iron antimonate (FeSbO4) [I4_1md, #109], (1 1 0) slab, 4.7 Å thin film
functional: GGA-PBE
surface energy γ: 0.86 J m-2

nickeline (NiAs) [P63/mmc], (11-20) surface, 7.2 Å film
functional: DFT-LDA
remark: doubtful: it includes the strain energy of another functional's geometry
surface energy γ: 1.28 J m-2

NaYZnN2(1 0 0) slab [I4mm, #107], 7.1 Å thin film
functional: PET-OMAD-S (machine-learned potential)
surface energy γ: 1.07 J m-2

RuGeS [Pmn21], (100) surface, 5.9 Å film
functional: r2SCAN meta-GGA
remark: doubtful: it includes the strain energy of another functional's geometry
surface energy γ: 1.43 J m-2

GeSn2N4(0 1 0) slab [P2_1/m, #11], 5.0 Å thin film
functional: r2SCAN meta-GGA
surface energy γ: 1.89 J m-2

α-cristobalite silica(1 0 0) slab [P4_32_12, #96], 7.6 Å thin film
functional: non-SCC DFTB (tight binding)
surface energy γ: 0.56 J m-2
observed: SiO2 (amorphous): mean surface energy 0.259 J/m² (296 K, surface in air, HF solution calorimetry)

CdZnAsI(11-20) slab [R3m, #160], 8.9 Å thin film
functional: PET-MAD-S 1.6 (machine-learned potential)
surface energy γ: 0.21 J m-2

rock-salt yttrium bismuthide(0 0 1) slab, 12.7 Å thin film
functional: GGA-PBEsol
remark: doubtful: it includes the strain energy of another functional's geometry
surface energy γ: 0.59 J m-2

Ca4PAsI2(0 1 0) slab [C2/m, #12], 4.4 Å thin film
functional: GGA-PBE
surface energy γ: 0.54 J m-2

HfOS [P213], (001) surface, 11.3 Å film
functional: PW91
remark: doubtful: it includes the strain energy of another functional's geometry
surface energy γ: 1.62 J m-2

ordered PbS0.4Se0.4Te0.2(1 0 0) slab [I4mm, #107], 8.6 Å thin film
functional: GGA-PBEsol
surface energy γ: 0.29 J m-2

MoN [I4/mmm], (110) surface, 4.0 Å film
functional: DFT-LDA
surface energy γ: 1.97 J m-2

rubidium hexafluorostannate (Rb2SnF6) [P-3m1, #164], (10-10) slab, 21.4 Å thin film
functional: DFT-LDA
remark: doubtful: it includes the strain energy of another functional's geometry
surface energy γ: 0.28 J m-2

fluorite-type cobalt disilicide(1 1 1) slab [Fm-3m, #225], 15.4 Å thin film
functional: PET-OMat-S (machine-learned potential)
surface energy γ: 1.28 J m-2

SnGeTe2 [Cm], (010) surface, 6.4 Å film
functional: PET-MAD-S 1.6 (machine-learned potential)
remark: doubtful
surface energy γ: 0.41 J m-2

PtNi2(10-11) slab [P-3m1, #164], 10.7 Å thin film
functional: EAM (force field)
surface energy γ: 2.36 J m-2